r2SCAN+DMFT at 600 K with a fixed double counting, paramagnetic gives ZnPt5Fe4 (P4/mmm, #123) (double counting: fixed, kelvin: 600) a paramagnet's gap by DMFT of 0.0 eV.
DFT (r2SCAN) predicts that GaMnGe (Immm, #71) has a formation energy of -0.02 eV per atom.
DD-RSH-CAM, as a correction to r2SCAN+rVV10 predicts that a (01-12) slab of SnInCl3 (R-3, #148) has an electron affinity by DD-RSH-CAM of 2.23 eV and an ionisation energy by DD-RSH-CAM at the most stable face of 6.32 eV.
the study of doping limits (r2SCAN+rVV10, against HSE06's band edges) gives CdIBr (R3m) a n-type doping limit below the conduction-band bottom of 0.43 eV.
DFT (r2SCAN) predicts that a (221) slab of SnCd3Ag4 (Pmma, #51) has a work function of 4.24 eV.
optB86b-vdW gives Ca4MgN (Cmcm) a formation energy of -0.46 eV per atom.
r2SCAN+rVV10 predicts that NaSb4Te7 (P-3m1, #164) has a shear modulus of 16 GPa and a Young's modulus of 40 GPa.
r2SCAN+rVV10 predicts that Sn2HgPr (P4/mmm, #123) has a density of 9.31 g/cm³, an energy above competing phases of 7 meV/atom and a states at Fermi level of 0.51 per eV per atom.
DFT (r2SCAN) predicts that Zn2PtBa3 (Pnma, #62) has a volume of 35.0 Å³ per atom.
DFT (r2SCAN) predicts that the boron interstitial in Ruddlesden–Popper Zr2Ba3O7 has a change of the cell's net moment with one B atom added of 1 μB.
DFT (r2SCAN) gives HfTi5N5 (C2/m) a formation energy of -1.82 eV per atom.
r2SCAN+rVV10 gives MoNb2O8 (P1, #1) a volume of 14.0 Å³ per atom.
hybrid DFT (HSE06) predicts that Sr2CrTaO6 (Fm-3m) has a calculated band gap of 3.79 eV.
r2SCAN+rVV10 predicts that the (110) surface of CuCd8Sb15 (P1) (remark: perhaps lowered by a distortion) has a surface energy of 0.45 J/m².
r2SCAN0 predicts that SnZr15Ca16O48 (P-1, #2) has a formation energy of -3.58 eV per atom.
G0W0 with the Bethe-Salpeter equation (from r2SCAN) predicts that Sr2Hf7O16 (R-3) has an energy of the lowest direct exciton by G0W0 and the Bethe-Salpeter equation of 6.13 eV and a calculated binding energy of the exciton that the optical gap counts of 0.77 eV.
r2SCAN+rVV10, against HSE06's band edges predicts that P on S's site in AgHg2InS4 (Cm) has a defect's deepest level, from the nearer band edge of 0.17 eV, a defect's acceptor level, above the valence-band top of 0.51 eV, a defect's classical barrier to capture of 0.21 eV and a peak energy of the acceptor's emission of 0.36 eV.
DFT (r2SCAN) gives a (112) slab of PbPd5Sb (P4/mmm, #123) a work function of 4.58 eV.
r2SCAN+rVV10 gives InAgS2 (P-4m2, #115) a formation energy of -0.54 eV per atom.
DFT (r2SCAN) gives UNa4Se5 (I4/m, #87) a shear modulus of 17 GPa and a Young's modulus of 42 GPa.
DFT (r2SCAN) predicts that a (011) slab of AlAu2 (Pnma, #62) has a surface energy of 0.94 J/m².
the study of doping limits (r2SCAN+rVV10, against HSE06's band edges) gives DyAsTe (Pnma, #62) a n-type doping limit below the conduction-band bottom of -0.43 eV and a p-type doping limit above the valence-band top of -0.63 eV.
DFT (r2SCAN) gives Al14Ca11O32 (C2, #5) a net magnetic moment of 0.00 μB per atom.
DFT (r2SCAN) gives a (100) slab of AlYO3 perovskite an adsorption energy of whole H2 in r2SCAN of -0.17 eV.